DFT results

Ga4PAs3 (Amm2) by PET-OMAD-S (machine-learned potential) => volume per atom 22.0 Å³ per atom
Ni6PdW (P4/mmm) by HSE06 hybrid DFT => volume per atom 11.6 Å³ per atom
C5FeO5 (C2/c), at 1.5 GPa by HSE06+D3 => me* 3.19 mₑ
Al3Cu4 (C2/m) by AM05 (remark: doubtful: it includes the strain energy of another functional's geometry) => ΔE (vs. Immm phase) 15.77 meV/atom
C6H6N2O2Te (P-1), at 2 GPa by HSE06+D3(BJ) (remark: doubtful) => directionally averaged hole effective mass (harmonic mean) 1.793 mₑ
NaKRbP (P63mc) by DFT-LDA => volume per atom 29.6 Å³ per atom
Zr2HfS2Se4 (P3m1), -1.5% biaxial strain in the (0001) plane by rev-vdW-DF2 => total energy per atom referenced to zero strain 4.982 meV/atom, mean in-plane stress σ∥ (positive = tensile) -2.041 GPa
AgCuGa2O4 (P-6m2) by DFT (PBEsol) (remark: without LO-TO splitting) => highest Γ-point phonon frequency 725 1/cm